compound, space group, system, functional, substitution energy E_sub [eV]
MgCu₄Sn, F4̄3m, "Ga_Mg defect, 1-in-4 replacement", MACE-MPA-0 (machine-learned potential), 0.79